DFT results

Task: estimate the HSE06+D3(BJ) result for As substituting for Se in BSeS (space group P-1) (1 in 12).
Answer: substitution energy 1.2 eV

Q: What does r2SCAN+D3(BJ) give for a substitutional Ca impurity at the Mg site (site 2 of 3) in ordered Mg0.625Zn0.375O (space group P2/m) (1 in 10)?
A: The substitution energy is 0.3 eV.

Task: estimate the rev-vdW-DF2 result for a substitutional Na impurity at the Ru site in Ru2Al3 (space group I4/mmm) (1 in 10) (remark: doubtful: it includes the strain energy of another functional's geometry).
Answer: substitution energy 3.2 eV

Task: estimate the HSE06 result for a substitutional Al impurity at the Zn site (site 3 of 3) in Sr4PdZn3 (space group Pmm2) (1 in 12) (remark: doubtful: it includes the strain energy of another functional's geometry).
Answer: substitution energy 0.0 eV

Task: estimate the SevenNet-0+D3(BJ) (machine-learned potential) result for a substitutional As impurity at the Se site (next to 3 Bi) in Ba2Bi2Se5 (space group P-3m1) (1 in 20).
Answer: substitution energy 1.2 eV

Task: estimate the HSE06 result for a substitutional Cd impurity at the Zn site in MgAgZn (space group P-6m2) (1 in 12) (remark: doubtful: it includes the strain energy of another functional's geometry).
Answer: substitution energy 0.1 eV

Q: What does MACE-MPA-0 (machine-learned potential) give for As substituting for S (next to 3 Cu and 1 Ge) in Cu2GeS3 (space group Imm2) (1 in 15)?
A: The substitution energy is 0.9 eV.

Task: estimate the PBEsol result for Al substituting for Zn (site 4 of 4) in MgZn2O3 (space group Pm) (1 in 16).
Answer: substitution energy -2.9 eV

Task: estimate the MACE-MPA-0 (machine-learned potential) result for Hg substituting for Al (next to 8 Al and 3 Mn) in gamma2-Mn5Al8 (space group R3m) (1 in 16).
Answer: substitution energy 1.3 eV

Q: What does HSE06 give for a substitutional S impurity at the N site (next to 4 In) in In2AlNP2 (space group P1) (1 in 4) (remark: doubtful: it includes the strain energy of another functional's geometry)?
A: The substitution energy is -1.6 eV.

Q: What does BEEF-vdW give for a substitutional Te impurity at the As site (site 3 of 4) in ordered In0.25Ga0.75As (space group Pm) (1 in 16) (remark: doubtful: it includes the strain energy of another functional's geometry)?
A: The substitution energy is 0.6 eV.

Q: What does HSE06 give for a substitutional Br impurity at the Se site (site 2 of 4) in AgBSe2 (space group P1) (1 in 16) (remark: doubtful: it includes the strain energy of another functional's geometry)?
A: The substitution energy is 1.7 eV.

Task: estimate the r2SCAN result for Pt substituting for Cu in TiNiCuZn (space group F-43m) (1 in 8).
Answer: substitution energy -1.5 eV

Task: estimate the r2SCAN+SOC result for a substitutional In impurity at the Ga site in Zr2GaC (space group R3m) (1 in 7).
Answer: substitution energy 0.1 eV

Q: What does PBEsol give for W substituting for Mo in Tl2MoO4 (space group C2) (1 in 4) (remark: doubtful: two programs disagree under PBEsol)?
A: The substitution energy is -0.5 eV.

Task: estimate the r2SCAN result for a substitutional vanadium impurity at the Mn site in MnPdTe (space group R3m) (1 in 8) (remark: doubtful: it includes the strain energy of another functional's geometry).
Answer: substitution energy 0.9 eV